formula  case  method  remark  dissociation energy at 0 K [eV]
gas-phase dissociation AlMe2(SMe)⁺ → AlMe(SMe) + CH3⁺  -  ωB97M-V//ωB97X-D3(BJ)  not checked against measurements  4.77
the gas-phase dissociation RuHF2⁻ → RuHF + F⁻  -  ωB97M-V//ωB97X-D3(BJ)  not checked against measurements; a ground state's spin is unsure  3.49
gas-phase dissociation CuCp(PF3)⁺ → CuCp + PF3⁺  -  ωB97M-V//ωB97X-D3(BJ)  not checked against measurements  5.31
loss of H⁺ from gas-phase HCOF⁺ leaving neutral FCO  -  ωB97M-V//ωB97X-D3(BJ)  not checked against measurements  5.56
gas-phase dissociation GeHMe2⁻ → GeHMe + CH3⁻  -  ωB97M-V//ωB97X-D3(BJ)  not checked against measurements  3.29
gas-phase fragmentation of the ZrCl₃Br⁻ anion to Cl⁻ and neutral ZrCl₂Br  -  ωB97M-V//ωB97X-D3(BJ)  not checked against measurements  3.02
the gas-phase dissociation GeH2(NH2)2⁺ → GeH(NH2)2 + H⁺  -  ωB97M-V//ωB97X-D3(BJ)  not checked against measurements  8.17
gas-phase dissociation tBu-amd⁻ → CH3C(N)NC(CH3)3 + tBu⁻  parent molecule: the neutral radical of the N,N'-di-tert-butylacetamidinato ligand  ωB97M-V//ωB97X-D3(BJ)  not checked against measurements  4.94
breakup of the free negative ion SiOI₂⁻ into SiI₂⁻ and O fragments  -  ωB97M-V//ωB97X-D3(BJ)  not checked against measurements  5.87
loss of Cl⁺ from gas-phase MoClBr⁺ leaving neutral MoBr  -  ωB97M-V//ωB97X-D3(BJ)  not checked against measurements  8.27
loss of O₂CH from gas-phase HfCl₃(O₂CH)⁺ to form HfCl₃⁺  -  ωB97M-V//ωB97X-D3(BJ)  not checked against measurements  2.86
the gas-phase dissociation InClI⁺ → InI + Cl⁺  -  ωB97M-V//ωB97X-D3(BJ)  not checked against measurements  7.33